Within r2SCAN, Sr$_{2}$HfTiO$_{6}$ (Amm2, no. 38) (-1.2% uniaxial strain parallel to [100]) is found to have a longest distance from Sr to its first shell of neighbours of 3.084 Å and a mean transverse strain of 0.349 %.